[HSE06 on r2SCAN+rVV10 geometries] lanthanum and tantalum co-doped Hf0.5Zr0.5O2, monoclinic P21/c polymorph, 6.25% and 6.25% of cation sites respectively, clamped to the polar phase's (001) plane at -2% biaxial strain, in its own lowest orientation, one quasi-random Hf14Zr14La2Ta2O64 cell (remark: not checked against measurements): computed energy gap (counting any defect levels) = 5.15 eV
[DFT (r2SCAN)] melt-quenched amorphous InGaZnO4 (quench rate 3 K/ps), O atom (bonded to 2 In and 1 Ga; 2.77 Å from the defect) at an O vacancy holding one H (charge +1; as H on metal; the missing O was bonded to 1 Ga and 2 Zn; nearest metals Ga at 1.5 Å, Zn at 2.0 Å, Zn at 2.6 Å, Ga at 2.9 Å and Ga at 2.9 Å) (remark: such values missed their lab check; a learned potential made the glass; includes a lasting rearrangement of the glass): ¹⁷O C_Q = 4.58 MHz, asymmetry ηQ of the quadrupole coupling tensor = 0.86
[ωB97M-V//r2SCAN+rVV10] a-SiO2 (4.1 OH/nm²), Hf(NO3)4 adsorbed on a full inhibitor layer of (dimethylamino)trimethylsilane (bound by SiMe3(NMe2) + H* → SiC3H9* + C2H7N; 2.8 per nm²), less one molecule per cell,, 1.45 nm² cell (remark: not checked against measurements; one patch of a glass that a learned potential made; the slab has a lower form): adsorption energy for molecular (undissociated) adsorption, negative if favourable = -1.07 eV
[rev-vdW-DF2] interstitial H atom just below the stepped (211) surface of iridium, 1.4 H atoms/nm², most stable site 2.15 to 4.3 Å deep: H height above the topmost atoms of the clean surface = -3.77 Å, r(H–nearest Ir) = 1.94 Å, Bader charge of the hydrogen atom = 0.01 e
[hybrid DFT (HSE06)] Si(001)/SiO2/Hf0.5Zr0.5O2 stack, O atom (bonded to 1 Si at 1.63 Å, 1 Hf at 2.17 Å and 1 Zr at 2.21 Å; 0.5 Å into the amorphous SiO2 from the SiO2/Hf0.5Zr0.5O2 interface nearest the channel's upper face) in a stack (remark: one small model of the interface): q_IAO(O) in the ground state = -0.89 e
[rev-vdW-DF2] SiCl2SiCl3 on the Mo/Si-terminated (110) surface of tetragonal MoSi2: net charge of the adsorbed species by Bader analysis = -0.56 e, adsorption-induced work function change at a coverage of one adsorbate per 1.25 nm² = 0.57 eV, highest harmonic wavenumber of the adsorbate = 546 cm⁻¹
[r2SCAN+rVV10] clean copper (111) surface, reaction SiH4 → SiH3* + H*, 0.88 nm² cell (remark: not checked against measurements): reaction energy to the adsorbed products, relative to the separated reactants = -1.13 eV
[DFT (r2SCAN)] the Σ79 (11 1 6)[11-2] symmetric tilt grain boundary in bcc Ta (remark: not checked against measurements): separation energy = 3.97 J m⁻²
[DFT (r2SCAN)] amorphous In-Ga-Zn oxide (In:Ga:Zn = 1:1:2), Ga atom (neighbours O at 1.83, 1.84 and 1.85 Å; H at 1.62 Å; nearest metal Ga at 3.08 Å; 1.62 Å from the defect) at an O vacancy holding one H (charge -1; as H on metal; the missing O was bonded to 2 Ga and 1 Zn; nearest metals In at 1.8 Å, Zn at 2.1 Å, Ga at 2.7 Å, In at 3.0 Å and Ga at 3.1 Å) (remark: such values missed their lab check; a learned potential made the glass; it may ionize in a larger cell; metals trap two of the electrons, and in HSE06 such forms are almost never as stable as charge +1): NQCC C_Q for Ga-71 = -13.4 MHz, asymmetry ηQ of the quadrupole coupling tensor = 0.53
[DD-r2SCAN] m-zirconia, Zr vacancy, net spin 1 μB at charge -1 and 0 μB at charge -2, in a metastable form at charge -1 (remark: one charge is never the lowest (negative U); the host also self-traps holes; such barriers missed their lab check, and real ones can be far lower): Marcus activation energy for hole capture by the defect in charge state -2 = 0.09 eV
[DFT (r2SCAN)] niobium arsenide (I4_1md, no. 109), free-standing (001) slab, 1.77 nm thick,, 12 atomic layers, unlike faces with the top one Nb-terminated, with 8.3 O atoms/nm² adsorbed in an ordered layer on the top face (remark: not checked against measurements; for the clean film: magnetic here, unlike the bulk, perhaps spuriously): E_ads per O atom (vs. ½ O2, negative = exothermic, ZPE excluded) = -4.07 eV
[r2SCAN+rVV10] clean Si0.75Ge0.25(001)-2×1, reaction PH3(g) → PH2* + H* (dissociative adsorption) at the two atoms of one dimer (bare Si and bare Si), 2.41 nm² cell (remark: this method missed its lab check on barriers; one random arrangement of the alloy): surface reaction barrier from the adsorbed reactant, E_act = 0.87 eV, saddle-point energy relative to the separated reactants = -0.54 eV, barrier for the reverse reaction = 1.80 eV